DFT results

According to PBEsol, orthorhombic CsGaTe2 in #40 has a mh* (harmonic average over directions) of 0.570 mₑ.